First-principles data

formula & case & functional & remark & result \\
\hline
coherent rutile TiO2/HfO2 multilayer with periodic (101) stacking & 1 and 3 cation planes in turn, stress-free, space group Pc, the ideal rutile cell's axes & DFT (PBEsol) & the same calculation in r2SCAN+rVV10 missed its lab check; the cell is polar, so this may be a frozen ferroelectric's response; undoped rutile TiO2 comes out much too soft & soft-mode wavenumber along a 216 cm⁻¹; frequency of the soft mode polarized along b 203 cm⁻¹; c-axis soft-mode frequency 249 cm⁻¹; soft-mode dielectric strength normalised to the sum over all polar phonons (E ∥ a) 0.44; soft-mode fraction of the ionic dielectric tensor component ε_ion,bb 0.20; relative weight of the soft mode in the phonon part of the permittivity (E ∥ c) 0.15 \\
8-formula-unit SrHfO3 perovskite supercell with 1 Zn substituted for Sr & stress-free, space group Pm, pseudocubic axes a ≤ b ≤ c & DFT (PBEsol) & the same calculation in r2SCAN+rVV10 missed its lab check & soft-mode wavenumber along a 90 cm⁻¹; frequency of the soft mode polarized along b 181 cm⁻¹; c-axis soft-mode frequency 184 cm⁻¹; soft-mode dielectric strength normalised to the sum over all polar phonons (E ∥ a) 0.10; soft-mode fraction of the ionic dielectric tensor component ε_ion,bb 0.28; relative weight of the soft mode in the phonon part of the permittivity (E ∥ c) 0.18 \\
anatase TiO2 with 1 In for Ti and 1 interstitial Li in 16 formula units & lowest arrangement found, stress-free, space group P1, the ideal anatase cell's axes a ≤ b & DFT (PBEsol) & the same calculation in r2SCAN+rVV10 missed its lab check; functionals give different space groups; the cell is polar, so this may be a frozen ferroelectric's response & soft-mode wavenumber along a 112 cm⁻¹; frequency of the soft mode polarized along b 60 cm⁻¹; c-axis soft-mode frequency 301 cm⁻¹; soft-mode dielectric strength normalised to the sum over all polar phonons (E ∥ a) 0.13; soft-mode fraction of the ionic dielectric tensor component ε_ion,bb 0.15; relative weight of the soft mode in the phonon part of the permittivity (E ∥ c) 0.14 \\
8-formula-unit perovskite BaZrO3 cell containing 1 Y in place of Zr and 1 H on interstitial sites & lowest arrangement found, stress-free, space group P1, pseudocubic axes a ≤ b ≤ c & r2SCAN+rVV10 & this method missed its lab check; the cell is polar, so this may be a frozen ferroelectric's response & soft-mode wavenumber along a 117 cm⁻¹; frequency of the soft mode polarized along b 99 cm⁻¹; c-axis soft-mode frequency 132 cm⁻¹; soft-mode dielectric strength normalised to the sum over all polar phonons (E ∥ a) 0.21; soft-mode fraction of the ionic dielectric tensor component ε_ion,bb 0.17; relative weight of the soft mode in the phonon part of the permittivity (E ∥ c) 0.19 \\
perovskite SrZrO3:In,F (1 In_Zr + 1 F_O per 8 f.u.) & lowest arrangement found, stress-free, space group P1, pseudocubic axes a ≤ b ≤ c & r2SCAN+rVV10 & this method missed its lab check & soft-mode wavenumber along a 216 cm⁻¹; frequency of the soft mode polarized along b 216 cm⁻¹; c-axis soft-mode frequency 116 cm⁻¹; soft-mode dielectric strength normalised to the sum over all polar phonons (E ∥ a) 0.19; soft-mode fraction of the ionic dielectric tensor component ε_ion,bb 0.18; relative weight of the soft mode in the phonon part of the permittivity (E ∥ c) 0.12 \\
(In, W) co-doped rutile TiO2 with 2 In and 1 W on Ti sites in 16 formula units & lowest arrangement found, stress-free, space group P1, the ideal rutile cell's axes a ≤ b & r2SCAN+rVV10 & this method missed its lab check; the rutile cell can't hold a distortion that may lower it; undoped rutile TiO2 comes out much too soft & soft-mode wavenumber along a 83 cm⁻¹; frequency of the soft mode polarized along b 83 cm⁻¹; c-axis soft-mode frequency 75 cm⁻¹; soft-mode dielectric strength normalised to the sum over all polar phonons (E ∥ a) 0.16; soft-mode fraction of the ionic dielectric tensor component ε_ion,bb 0.14; relative weight of the soft mode in the phonon part of the permittivity (E ∥ c) 0.21 \\
Ruddlesden-Popper Sr4Ti3O10 with 1 Sr replaced by Ba per 2 formula units & stress-free, space group Amm2, the ideal Ruddlesden-Popper cell's axes a ≤ b & DFT (PBEsol) & the same calculation in r2SCAN+rVV10 missed its lab check & soft-mode wavenumber along a 27 cm⁻¹; frequency of the soft mode polarized along b 27 cm⁻¹; c-axis soft-mode frequency 176 cm⁻¹; soft-mode dielectric strength normalised to the sum over all polar phonons (E ∥ a) 0.62; soft-mode fraction of the ionic dielectric tensor component ε_ion,bb 0.62; relative weight of the soft mode in the phonon part of the permittivity (E ∥ c) 0.26 \\
rs-MgO (16-f.u. supercell, 3 Mg replaced with Be) & one quasi-random cell, stress-free, space group P1, pseudocubic axes a ≤ b ≤ c & r2SCAN+rVV10 & this method missed its lab check & soft-mode wavenumber along a 409 cm⁻¹; soft-mode fraction of the ionic dielectric tensor component ε_ion,bb 0.29; relative weight of the soft mode in the phonon part of the permittivity (E ∥ c) 0.14 \\
8-formula-unit SrTiO3 perovskite supercell with 4 Ba substituted for Sr & one quasi-random cell, (110) film at -2% biaxial strain, space group Ama2, pseudocubic axes a ≤ b & DFT (PBEsol) & the same calculation in r2SCAN+rVV10 missed its lab check; for one orientation of the dopants; the cell is polar, so this may be a frozen ferroelectric's response; r2SCAN+rVV10 missed a lab check of how strain shifts anatase's soft mode; omits the quantum motion that keeps real SrTiO3 non-polar & soft-mode wavenumber along a 150 cm⁻¹; frequency of the soft mode polarized along b 150 cm⁻¹; c-axis soft-mode frequency 104 cm⁻¹; soft-mode dielectric strength normalised to the sum over all polar phonons (E ∥ a) 0.13; soft-mode fraction of the ionic dielectric tensor component ε_ion,bb 0.13; relative weight of the soft mode in the phonon part of the permittivity (E ∥ c) 0.15 \\
rock-salt MgO with 8 Be for Mg in 16 formula units & one quasi-random cell, stress-free, space group P1, pseudocubic axes a ≤ b ≤ c & DFT (PBEsol) & the same calculation in r2SCAN+rVV10 missed its lab check; the rock-salt cell is probably only metastable; the rock-salt cell is far from its ideal form & soft-mode wavenumber along a 120 cm⁻¹; frequency of the soft mode polarized along b 216 cm⁻¹; c-axis soft-mode frequency 179 cm⁻¹; soft-mode fraction of the ionic dielectric tensor component ε_ion,bb 0.06 \\
(In, Ta) co-doped rutile TiO2 with 1 In and 1 Ta on Ti sites in 16 formula units & lowest arrangement found, stress-free, space group Cm, the ideal rutile cell's axes a ≤ b & DFT (PBEsol) & the same calculation in r2SCAN+rVV10 missed its lab check; the rutile cell can't hold a distortion that may lower it; functionals disagree on how polar it is; the cell is polar, so this may be a frozen ferroelectric's response; undoped rutile TiO2 comes out much too soft & soft-mode wavenumber along a 41 cm⁻¹; frequency of the soft mode polarized along b 41 cm⁻¹; c-axis soft-mode frequency 92 cm⁻¹; soft-mode dielectric strength normalised to the sum over all polar phonons (E ∥ a) 0.26; soft-mode fraction of the ionic dielectric tensor component ε_ion,bb 0.26; relative weight of the soft mode in the phonon part of the permittivity (E ∥ c) 0.22 \\
a (111) superlattice of perovskite BaTiO3 and BaZrO3 & 1 and 1 cation planes in turn, stress-free, space group Fm-3m, pseudocubic axes a ≤ b ≤ c & DFT (PBEsol) & the same calculation in r2SCAN+rVV10 missed its lab check & soft-mode wavenumber along a 121 cm⁻¹; frequency of the soft mode polarized along b 121 cm⁻¹; c-axis soft-mode frequency 121 cm⁻¹; soft-mode dielectric strength normalised to the sum over all polar phonons (E ∥ a) 0.78; soft-mode fraction of the ionic dielectric tensor component ε_ion,bb 0.78; relative weight of the soft mode in the phonon part of the permittivity (E ∥ c) 0.78 \\
perovskite BaTiO3:Zn,La (1 Zn_Ti + 2 La_Ba per 8 f.u.) & lowest arrangement found, stress-free, space group Cm, pseudocubic axes a ≤ b ≤ c & r2SCAN+rVV10 & this method missed its lab check; the cell is polar, so this may be a frozen ferroelectric's response & soft-mode wavenumber along a 69 cm⁻¹; frequency of the soft mode polarized along b 153 cm⁻¹; c-axis soft-mode frequency 153 cm⁻¹; soft-mode dielectric strength normalised to the sum over all polar phonons (E ∥ a) 0.57; soft-mode fraction of the ionic dielectric tensor component ε_ion,bb 0.13; relative weight of the soft mode in the phonon part of the permittivity (E ∥ c) 0.13 \\
La–K co-substituted CaTiO3 perovskite, 1 La + 1 K on Ca sites in a 8-f.u. cell & lowest arrangement found, stress-free, space group R3, pseudocubic axes a ≤ b ≤ c & DFT-LDA & the same calculation in r2SCAN+rVV10 missed its lab check; the perovskite cell's tilts and polarity may come from its cation order; the cell is polar, so this may be a frozen ferroelectric's response & soft-mode wavenumber along a 57 cm⁻¹; frequency of the soft mode polarized along b 57 cm⁻¹; c-axis soft-mode frequency 57 cm⁻¹; soft-mode dielectric strength normalised to the sum over all polar phonons (E ∥ a) 0.57; soft-mode fraction of the ionic dielectric tensor component ε_ion,bb 0.57; relative weight of the soft mode in the phonon part of the permittivity (E ∥ c) 0.57 \\
anatase-type TiO2 with Ti-site co-doping by 1 Zn and 2 Sb per 16 formula units & lowest arrangement found, stress-free, space group C2, the ideal anatase cell's axes a ≤ b & DFT (PBEsol) & the same calculation in r2SCAN+rVV10 missed its lab check & soft-mode wavenumber along a 243 cm⁻¹; frequency of the soft mode polarized along b 243 cm⁻¹; c-axis soft-mode frequency 306 cm⁻¹; soft-mode dielectric strength normalised to the sum over all polar phonons (E ∥ a) 0.19; soft-mode fraction of the ionic dielectric tensor component ε_ion,bb 0.19; relative weight of the soft mode in the phonon part of the permittivity (E ∥ c) 0.11 \\
8-formula-unit SrZrO3 perovskite supercell with 4 Hf substituted for Zr & one quasi-random cell, stress-free, space group P-1, pseudocubic axes a ≤ b ≤ c & r2SCAN+rVV10 & this method missed its lab check & soft-mode wavenumber along a 135 cm⁻¹; frequency of the soft mode polarized along b 143 cm⁻¹; c-axis soft-mode frequency 214 cm⁻¹; soft-mode dielectric strength normalised to the sum over all polar phonons (E ∥ a) 0.14; soft-mode fraction of the ionic dielectric tensor component ε_ion,bb 0.12; relative weight of the soft mode in the phonon part of the permittivity (E ∥ c) 0.18 \\
8-formula-unit perovskite BaTiO3 cell containing 2 In in place of Ti and 1 vacant O site & lowest arrangement found, stress-free, space group P1, pseudocubic axes a ≤ b ≤ c & DFT (PBEsol) & the same calculation in r2SCAN+rVV10 missed its lab check; the cell is polar, so this may be a frozen ferroelectric's response & soft-mode wavenumber along a 146 cm⁻¹; frequency of the soft mode polarized along b 147 cm⁻¹; c-axis soft-mode frequency 98 cm⁻¹; soft-mode dielectric strength normalised to the sum over all polar phonons (E ∥ a) 0.12; soft-mode fraction of the ionic dielectric tensor component ε_ion,bb 0.10; relative weight of the soft mode in the phonon part of the permittivity (E ∥ c) 0.10 \\
a (001) superlattice of perovskite SrTiO3 and SrZrO3 & 3 and 1 cation planes in turn, stress-free, space group Pc, pseudocubic axes a ≤ b & DFT (PBEsol) & the same calculation in r2SCAN+rVV10 missed its lab check; the cell is polar, so this may be a frozen ferroelectric's response; omits the quantum motion that keeps real SrTiO3 non-polar & soft-mode wavenumber along a 29 cm⁻¹; frequency of the soft mode polarized along b 29 cm⁻¹; c-axis soft-mode frequency 110 cm⁻¹; soft-mode dielectric strength normalised to the sum over all polar phonons (E ∥ a) 0.27; soft-mode fraction of the ionic dielectric tensor component ε_ion,bb 0.27; relative weight of the soft mode in the phonon part of the permittivity (E ∥ c) 0.12 \\
aluminum- and vanadium-doped TiO2 anatase (1 Al and 1 V in place of titanium in 16 formula units) & lowest arrangement found, stress-free, space group Pm, the ideal anatase cell's axes a ≤ b & DFT-LDA & the same calculation in r2SCAN+rVV10 missed its lab check; the cell is polar, so this may be a frozen ferroelectric's response & soft-mode wavenumber along a 253 cm⁻¹; frequency of the soft mode polarized along b 206 cm⁻¹; c-axis soft-mode frequency 327 cm⁻¹; soft-mode dielectric strength normalised to the sum over all polar phonons (E ∥ a) 0.49; soft-mode fraction of the ionic dielectric tensor component ε_ion,bb 0.13; relative weight of the soft mode in the phonon part of the permittivity (E ∥ c) 0.18 \\
potassium- and Ta-codoped perovskite CaTiO3 (1 K for Ca, 1 Ta for Ti, 8 f.u.) & one quasi-random cell, stress-free, space group P1, pseudocubic axes a ≤ b ≤ c & r2SCAN+rVV10 & this method missed its lab check; the perovskite cell's tilts and polarity may come from its cation order; the cell is polar, so this may be a frozen ferroelectric's response & soft-mode wavenumber along a 73 cm⁻¹; frequency of the soft mode polarized along b 73 cm⁻¹; c-axis soft-mode frequency 195 cm⁻¹; soft-mode dielectric strength normalised to the sum over all polar phonons (E ∥ a) 0.13; soft-mode fraction of the ionic dielectric tensor component ε_ion,bb 0.46; relative weight of the soft mode in the phonon part of the permittivity (E ∥ c) 0.11 \\
8-formula-unit perovskite SrZrO3 cell containing 2 Y in place of Zr and 1 vacant O site & lowest arrangement found, stress-free, space group Pm, pseudocubic axes a ≤ b ≤ c & r2SCAN+rVV10 & this method missed its lab check; the cell is polar, so this may be a frozen ferroelectric's response & soft-mode wavenumber along a 68 cm⁻¹; frequency of the soft mode polarized along b 216 cm⁻¹; c-axis soft-mode frequency 68 cm⁻¹; soft-mode dielectric strength normalised to the sum over all polar phonons (E ∥ a) 0.19; soft-mode fraction of the ionic dielectric tensor component ε_ion,bb 0.26; relative weight of the soft mode in the phonon part of the permittivity (E ∥ c) 0.10 \\
halite-structure MgO with 2 Zr and 2 vacancies on the Mg sublattice per 16 formula units & lowest arrangement found, stress-free, space group C2/m, pseudocubic axes a ≤ b ≤ c & r2SCAN+rVV10 & this method missed its lab check & soft-mode wavenumber along a 384 cm⁻¹; frequency of the soft mode polarized along b 240 cm⁻¹; c-axis soft-mode frequency 240 cm⁻¹; soft-mode dielectric strength normalised to the sum over all polar phonons (E ∥ a) 0.15; soft-mode fraction of the ionic dielectric tensor component ε_ion,bb 0.24; relative weight of the soft mode in the phonon part of the permittivity (E ∥ c) 0.24 \\
perovskite SrZrO3:Ta,N (1 Ta_Zr + 1 N_O per 8 f.u.) & lowest arrangement found, stress-free, space group P1, pseudocubic axes a ≤ b ≤ c & DFT-LDA & the same calculation in r2SCAN+rVV10 missed its lab check; the cell is polar, so this may be a frozen ferroelectric's response & soft-mode wavenumber along a 211 cm⁻¹; frequency of the soft mode polarized along b 196 cm⁻¹; c-axis soft-mode frequency 215 cm⁻¹; soft-mode dielectric strength normalised to the sum over all polar phonons (E ∥ a) 0.20; soft-mode fraction of the ionic dielectric tensor component ε_ion,bb 0.08; relative weight of the soft mode in the phonon part of the permittivity (E ∥ c) 0.09 \\
perovskite SrHfO3 with 1 In for Hf and 1 F for O in 8 formula units & lowest arrangement found, stress-free, space group P1, pseudocubic axes a ≤ b ≤ c & DFT (PBEsol) & the same calculation in r2SCAN+rVV10 missed its lab check & soft-mode wavenumber along a 133 cm⁻¹; frequency of the soft mode polarized along b 133 cm⁻¹; c-axis soft-mode frequency 125 cm⁻¹; soft-mode dielectric strength normalised to the sum over all polar phonons (E ∥ a) 0.11; soft-mode fraction of the ionic dielectric tensor component ε_ion,bb 0.11; relative weight of the soft mode in the phonon part of the permittivity (E ∥ c) 0.14 \\